First-principles data

ferroelectric LiNbO3 (R3c), Te substituting for Nb, 7.14% Te by AM05 => net spin magnetic moment per cell 0.999 μB, largest local magnetic moment (spin contribution) 0.189 μB
FeCoPd$_{4}$ (#123) by DFT-PBEsol => transverse wave speed c$_{T}$ in a polycrystalline solid 2.765 km s⁻¹, θ$_{D}$ from elastic constants 387.0 K
Cu5Zn2Ga (I4/mmm) by EV93 => computed VBM–CBM gap 0.00 eV
Sr$_{2}$RuCuO$_{6}$ (#87), (100) surface plane, 5.2 Å film by DFT-PBEsol => E$_{vac}$ − E$_{CBM}$ 4.73 eV
Rb$_{4}$IrO$_{4}$ (#87) by MACE-MPA-0 (machine-learned potential) (remark: not the ground state) => VRH shear modulus G 9.34 GPa, Young's modulus (Voigt–Reuss–Hill average) 25.08 GPa, elastic tensor component C$_{11}$ 42.16 GPa, elastic tensor component C$_{12}$ 15.79 GPa, elastic tensor component C$_{13}$ 18.36 GPa, elastic tensor component C$_{33}$ 51.45 GPa
In$_{2}$S$_{2}$Se (#15), Hg on the In site, 1 in 12 by DFT (r2SCAN) (remark: doubtful: the cells may differ in a second way, such as a distortion that only some of them made, so their differences needn't come from the stated change) => mean dopant–neighbour distance over the 6 closest atoms 2.979 Å
Ni$_{4}$AgPdSn$_{8}$ (#12) by SG4 (remark: doubtful: it includes the strain energy of another functional's geometry) => formation energy referenced to the R$\bar{3}$m phases of Ni$_{2}$AgSn$_{4}$ and Ni$_{2}$PdSn$_{4}$ -0.219 meV per atom
antiperovskite Sr$_{3}$SnO by SevenNet-l3i5 (machine-learned potential) => enthalpy of formation -1.52 eV per atom
CoTeI, neutral Te-on-I antisite in a sheet, 36-atom cell by DFT (r2SCAN) => thickness between the outermost atoms 5.934 Å, average outward displacement of the defect's nearest neighbors -0.022 Å, displacement d$_{max}$ of the most displaced host atom 0.027 Å
Zr$_{5}$NiSb$_{3}$ (#193), Sc on the Zr site (8-fold site), 1 in 20 by PET-OMAD-S (machine-learned potential) => substitution energy -0.10 eV
ScPdCuSn (F-43m) by hybrid DFT (HSE06) => DOS within ~0.4 eV of E$_{F}$ 0.241 states/eV per atom
Sc$_{2}$RhGa$_{3}$ (#194), (10$\bar{1}$0) surface plane, 9.1 Å film by DFT (r2SCAN) => electron work function 3.52 eV
L10 NiPt (#123), As on the Ni site, 6.25% As by DFT-PBEsol => DOS within ~0.4 eV of E$_{F}$ 1.447 states/eV per atom, degree of spin polarisation around E$_{F}$ -35.62 %, net spin magnetic moment per cell 14.67 μB, largest local magnetic moment (spin contribution) 0.720 μB
BaSrFeO4 (Cmcm), neutral H interstitial, 28-atom cell, from the pure elements by hybrid DFT (HSE06) (remark: doubtful: it includes the strain energy of another functional's geometry) => defect formation energy -1.67 eV
Ag9Al2Sn (P4/mmm), Ga substituting for Al, 1 in 4 by DFT-PBEsol => DOS within ~0.4 eV of E$_{F}$ 0.299 states/eV per atom
CdHgSeTe (#26), (110) surface plane, 7.7 Å film by hybrid DFT (HSE06) => computed VBM–CBM gap 1.72 eV